Calculated properties

Calculations on the loss of H⁺ from the neutral complex [Hf(C2H4NO2)2(OH)2(H2O)] to give [Hf(C2H4NO2)2(OH)3]⁻ in water (ligand, in any protonation state: glycinate) with DLPNO-CCSD(T)/CBS//B3LYP-D4 plus ωB97M-V/SMD solvation with no outer waters and a literature proton hydration energy (remark: the same calculation in ωB97M-V/SMD missed its lab check; the method's mean absolute error on like measurements is 4.4 log units) yield a pKa value at 25 °C of 6.7. With r2SCAN, we obtain for vanadium in place of an ruthenium atom in amorphous Ru37Ta37N26 (average over sites) (remark: not checked against measurements; a learned potential made the glass; only 1 site gave a value; sites were chosen for an easy hop of the host's atom) an attractive interaction energy with a neighbouring Ru vacancy (negative if repulsive) of 0.49 eV and a vacancy-assisted diffusion activation energy measured from the Ru self-diffusion value (difference of migration barriers, less the binding to the vacancy) of -1.04 eV. Calculations on decohesion between adjacent (110) planes in iridium dioxide (IrO2) [P42/mnm] (tetragonal rutile structure, split between adjacent oxygen planes spaced 0.74 Å apart) with r2SCAN (remark: may be of another magnetic state) yield a tensile stress across the cleavage plane when rigidly opened by 0.15 Å of 25.7 GPa, a tensile stress across the cleavage plane when rigidly opened by 0.3 Å of 33.9 GPa, a tensile stress across the cleavage plane when rigidly opened by 0.37 Å of 34.5 GPa, a tensile stress across the cleavage plane when rigidly opened by 0.45 Å of 33.7 GPa, a tensile stress across the cleavage plane when rigidly opened by 0.6 Å of 30.1 GPa and a tensile stress across the cleavage plane when rigidly opened by 0.8 Å of 23.7 GPa. Calculations on a surface Rh atom (bonded to 9 Rh, and to N of the adsorbate; 0.1 Å above the adsorbate-free surface's top heavy atom) beside intact adsorbed HNEt2 on bare Rh(111) (coverage 1.01 per nm²) with r2SCAN+rVV10 yield a smallest bond length d(Rh–Rh) of 2.69 Å, a maximum Rh–Rh bond length of 2.75 Å and a r(Rh_surf–N_ads) of 2.16 Å. Calculations on an H atom (neighbours Zn at 1.64 Å (which has 3 O), In at 2.15 Å (4 O); nearest O at 2.78 and 2.79 Å) at an O vacancy holding one H (charge 0; as H on metal; the missing O was bonded to 2 In and 2 Zn; nearest metals In at 1.9 Å, Zn at 2.2 Å, In at 2.3 Å, Zn at 2.3 Å and In at 3.3 Å) in amorphous multicomponent oxide with In, Ga and Zn cations in a mole ratio of 4:2:3 with r2SCAN (remark: a learned potential made the glass; this form is never the stable one in HSE06) yield a s-like net spin within the atom's PAW radius of 0.028 electrons. Calculations on the reaction SiF4(g) → SiF3* + F* (dissociative adsorption) at the two atoms of one dimer (bare Ge and bare Ge) on H/Ge(001)-(2×1), H-covered everywhere but the reaction site (2.56 nm² simulation cell) with transition-state theory on HSE06-D3(BJ)//r2SCAN+rVV10 (remark: r2SCAN+rVV10 missed its lab check on barriers) yield a log10 of the reaction rate per free site in s⁻¹ from the gas at 1 Torr and 300 °C of -2.1, a log10 of the reaction rate per free site in s⁻¹ from the gas at 1 Torr and 400 °C of -1.5, a log10 of the reaction rate per free site in s⁻¹ from the gas at 1 Torr and 500 °C of -1.0, a lg(k/s⁻¹), adsorbed state → TS, at 300 °C of 5.5, a lg(k/s⁻¹), adsorbed state → TS, at 400 °C of 6.4 and a lg(k/s⁻¹), adsorbed state → TS, at 500 °C of 7.0. Calculations on N bound to the C vacancy in tungsten monocarbide (WC) [P-6m2] (N coordinated by 6 W and 2 C) with r2SCAN yield a q_Bader(N) of -1.47 e and a Bader atomic volume of nitrogen of 9.1 Å3. With ωB97M-V//ωB97X-D3(BJ), we obtain for the gas-phase ligand-exchange reaction Rh(CH2CHCH2)3 + TiCl4 → Rh(CH2CHCH2)2Cl + Ti(CH2CHCH2)Cl3 (remark: not checked against measurements; part of the path wasn't followed, so the barrier may be higher; a lower saddle may exist) a 298 K enthalpy of the transition structure for elementary step 1 of 2 on the singlet PES relative to infinitely separated reactants of 52.4 kJ/mol. Calculations on a Zr–C defect pair (ZrHf–CO) in ferroelectric orthorhombic hafnium dioxide (charge -1, spin 1/2, on the O site with 4 Hf at a mean 2.18 Å, about C1 symmetry, nucleus: O with 3 Hf at 2.02 to 2.16 Å, 2.84 Å from the atom with the most spin) with HSE06 (remark: this charge is never the stable one; the electron may be partly the host's own) yield a Fermi contact hyperfine coupling a_iso of ¹⁷O of -6.43 MHz, a uniaxial hyperfine constant b of the oxygen-17 nucleus (A∥ = a + 2b) of -2.74 MHz, a ¹⁷O CQ of 1.79 MHz, a η of 0.49, a ∫(ρ↑ − ρ↓) dV over the atom's Voronoi cell of 0.015 electrons and a spin-up minus spin-down s occupation in the atom's PAW sphere of 0.001 electrons. Calculations on gaseous CH3CH2NH2 (10 Pa in 100 Pa of N2) with unimolecular rate theory on ωB97M(2)//PBE0-D3(BJ) (remark: the same calculation in ωB97M-V missed its lab check on main-group rates) yield a log10 of the summed rate of all one-step unimolecular decomposition pathways in s⁻¹ at 100 °C of -26.8, a log10 of the summed rate of all one-step unimolecular decomposition pathways in s⁻¹ at 200 °C of -18.3, a log10 of the summed rate of all one-step unimolecular decomposition pathways in s⁻¹ at 300 °C of -12.6, a log10 of the summed rate of all one-step unimolecular decomposition pathways in s⁻¹ at 400 °C of -8.3 and a T(k_tot = 0.01 s⁻¹) for one-step unimolecular decomposition of 640 °C. Calculations on interstitial Ag in amorphous Zn2SiO4 (averaged over the lowest-energy site in each cell) with PBEsol on r2SCAN geometries (remark: not checked against measurements; a learned potential made the glass; inside a band) yield a trap level Et − Ev (+2/+1) of -0.18 eV. Calculations on the band of the umbrella of CH3 bonded to In (2 modes per cell) at the reacting site after the step Hf-O-H* + InMe3 → Hf-O-InMe2* + CH4 (earlier: HfCl4 binds at O-H and loses Cl as HCl, then H2O replaces the grafted group's Cl with OH, releasing HCl (three times)) on (101) surface of α-cristobalite SiO2 with 4.9 Q³ silanols/nm² (slab model with a cell area of 1.6 nm²) with r2SCAN+rVV10 (remark: such values missed their lab check in r2SCAN+rVV10; the product may have lower forms) yield a harmonic band position averaged over modes with intensities as weights of 1184 cm^-1 and an ω_harm (D in place of H) of 914 cm^-1. With HSE06 on r2SCAN+rVV10 geometries, we obtain for In-substituted polar orthorhombic ZrO2 with In on 6.25% of cation sites and 1.56% of the O sites vacant to compensate it ((111) film, 0% biaxial strain, one Zr30In2O63 SQS, lowest-barrier unconstrained switching path found, 32 f.u.) a computed band gap (at the transition state) of 5.02 eV. Calculations on Be incorporated on the Ge sublattice (BeGe) in rutile germanium oxide with r2SCAN with HSE06 band edges (remark: may be too deep; the host's gap may be too narrow; the carriers probably lie mostly on the host's atoms) yield an acceptor ionization energy (0/−1) of 0.10 eV, a trap depth Ec − Et (0/−1) of 3.66 eV, a trap level Et − Ev (−1/−2) of 1.43 eV and a trap depth Ec − Et (−1/−2) of 2.33 eV. Calculations on Ga-doped, O-deficient tetragonal Hf0.5Zr0.5O2 (P42/nmc) with Ga on 12.5% of cation sites and compensating vacancies on 3.12% of O sites (epitaxial constraint: polar phase (001), biaxial strain -2%, orientation of lowest energy for this phase, 1 SQS, Hf14Zr14Ga4O62) with HSE06 on r2SCAN+rVV10 geometries (remark: not checked against measurements; the tetragonal cell is distorted, and is tetragonal only on average) yield a highest occupied state relative to that of the polar Pca2_1 film (anion alignment) of -0.02 eV and a CBM position referenced to the CBM of the polar Pca21 film, using anion alignment of -0.08 eV. Calculations on the Cl interstitial (Cl_{i}) in Zn4SeS3 [P-43m] (alloy with ordered site occupancies, growth conditions best suited to forming the defect, μ_Cl − μ_Cl(elemental) = -1.22 eV) with r2SCAN with HSE06 band edges (remark: a lower state may be missing; the guest may have taken a host atom's site; not checked against measurements) yield a ΔEf(q = +1) with the Fermi energy at the VBM of 1.82 eV.